Calculated properties

At the transition-state theory on RPBE with PBEsol's prefactor level, a single Cu adatom at a close-packed step of V(110) (remark: the same calculation in r2SCAN+rVV10 missed its lab check on barriers; the program warned about an electronic state) shows a per-path rate constant for adatom hopping on the terrace at 25 °C of 6.2e+08 s⁻¹, a per-path rate constant for adatom hopping on the terrace at 100 °C of 3e+09 s⁻¹, a per-path rate constant for adatom hopping on the terrace at 250 °C of 1.8e+10 s⁻¹ and a per-path rate constant for adatom hopping on the terrace at 400 °C of 4.9e+10 s⁻¹. At the transition-state theory on r²SCAN+rVV10 level, an isolated Ni adatom at the A step of stepped Os(0001) (square microfacet) (remark: this method missed its lab check on barriers; the program warned about an electronic state) shows a per-path rate constant for adatom hopping on the terrace at 25 °C of 380000 s⁻¹, a per-path rate constant for adatom hopping on the terrace at 100 °C of 9.7e+06 s⁻¹, a per-path rate constant for adatom hopping on the terrace at 250 °C of 3.9e+08 s⁻¹ and a per-path rate constant for adatom hopping on the terrace at 400 °C of 3.1e+09 s⁻¹. At the transition-state theory on RPBE with r²SCAN+rVV10's prefactor level, a single Cu adatom at an A step (with a square microfacet) of Au(111) (remark: the same calculation in r2SCAN+rVV10 missed its lab check on barriers; only a scale, as the barrier is under 3 kT) shows a per-path rate constant for adatom hopping on the terrace at 250 °C of 2.2e+11 s⁻¹ and a per-path rate constant for adatom hopping on the terrace at 400 °C of 3.7e+11 s⁻¹. According to transition-state theory on RPBE, a Bi monomer at a close-packed step on Ni(100) (remark: the same calculation in r2SCAN+rVV10 missed its lab check on barriers) has a per-path rate constant for adatom hopping on the terrace at 25 °C of 150 s⁻¹, a per-path rate constant for adatom hopping on the terrace at 100 °C of 16000 s⁻¹, a per-path rate constant for adatom hopping on the terrace at 250 °C of 3.1e+06 s⁻¹ and a per-path rate constant for adatom hopping on the terrace at 400 °C of 5.9e+07 s⁻¹.